Simulation summary

W(110) (clean surface), reaction MoCl5 → MoCl4* + Cl* at a full inhibitor layer of trimethoxy(propyl)silane (bound by Si(nPr)(OMe)3 → SiC5H13O2* + CH2O* + ½ H2; 2.0 per nm²), less one molecule per cell,, 1.48 nm² supercell by rev-vdW-DF2//r2SCAN+rVV10 (remark: not checked against measurements; from a constrained structure, not a true saddle; other bonds change too; the reference layer relaxed to a lower form) => apparent barrier (transition state vs. separated reactants) -5.74 eV, TS energy on the inhibited surface relative to that on the uninhibited surface, each at its best site 0.40 eV
a-Si₃N₄ with 4.3 NH₂/nm² and 4.3 NH/nm², reaction [C7H5O2]* + Ru(tmm)(CO)3 → [C7H5O2]Ru(tmm)(CO)2* + CO (Ru(tmm)(CO)3 = tricarbonyl(trimethylenemethane)ruthenium) at a full inhibitor layer of benzoic acid (bound by PhCOOH + NH2* → C7H5O2* + NH3; 4.3 per nm²), less one molecule per cell,, 1.16 nm² supercell by HSE06-D3(BJ)//r2SCAN+rVV10 (remark: not checked against measurements; its edge-sharing tetrahedra may be unusually reactive; one patch of a glass that a learned potential made; the slab has a lower form) => apparent barrier (transition state vs. separated reactants) 1.37 eV, surface reaction barrier starting from the adsorbed state 1.98 eV, final-state energy with products adsorbed, relative to reactants at infinite separation 1.19 eV, ΔE, separated reactants → separated products 1.21 eV
Ru(0001) (clean surface), reaction [C6H17N2Si]* + HfCl4 → Cl* + [C6H17N2Si]HfCl3* at a full inhibitor layer of bis(dimethylamino)dimethylsilane (bound by SiMe2(NMe2)2 → SiC6H17N2* + ½ H2; 1.9 per nm²), 1.57 nm² supercell by r2SCAN+rVV10 (remark: not checked against measurements; from a constrained structure, not a true saddle; the constraint may raise the top) => apparent barrier (transition state vs. separated reactants) 0.24 eV, surface reaction barrier starting from the adsorbed state 1.10 eV
a-SiO₂ (4.1 OH/nm²), reaction [C4H12NSi]* + Ru(chd)(CO)3 → [C4H12NSi]Ru(chd)(CO)2* + CO (Ru(chd)(CO)3 = tricarbonyl(1,3-cyclohexadiene)ruthenium) at a full inhibitor layer of bis(dimethylamino)dimethylsilane (bound by SiMe2(NMe2)2 + H* → SiC4H12N* + C2H7N; 2.1 per nm²), 1.45 nm² supercell by rev-vdW-DF2//r2SCAN+rVV10 (remark: not checked against measurements; an unconfirmed saddle; one patch of a glass that a learned potential made; the slab has a lower form) => apparent barrier (transition state vs. separated reactants) 1.27 eV, surface reaction barrier starting from the adsorbed state 1.95 eV